DFT results

Ga/Sb co-substituted anatase TiO2 with 1 Ga and 1 Sb on the Ti sublattice per 16 f.u., most favorable arrangement found, cell and ions relaxed, space group Pm, axes referred to ideal anatase, a ≤ b | PBEsol on r2SCAN+rVV10 geometries (remark: not checked against measurements) | mean Z*aa(Ga) 4.00 e | avg. Ga Born effective charge (BEC, bb component) 3.93 e | mean Z*cc(Ga) 3.72 e | mean Z*aa(O) -3.07 e | avg. O Born effective charge (BEC, bb component) -3.05 e | mean Z*cc(O) -2.71 e